{"compound": "pristine InAs (110) facet", "system": "O atom (in CH3O; bonded to C, and to In of the surface) of the adsorbed product of the step MeOH → OMe* + H* (MeOH dissociates at a bond to H), coverage 0.64 per nm²", "method": "PBEsol ΔSCF on r²SCAN+rVV10 geometries", "remark": "not checked against measurements; the product may have lower forms", "O 1s XPS chemical shift referenced to gaseous methanol (O bonded to H and C) [eV]": -4.58}
{"compound": "t-ZrO2:Tb (P42/nmc) with 18.8% Tb on the cation sublattice and 4.69% charge-compensating V_O on the O sublattice", "system": "stress-free, one quasi-random Zr26Tb6O61 cell", "method": "HSE06 on r²SCAN+rVV10 geometries", "remark": "not checked against measurements; nearer to cubic than to tetragonal; 4f levels left out", "calculated energy band gap (counting any defect levels) [eV]": 5.4}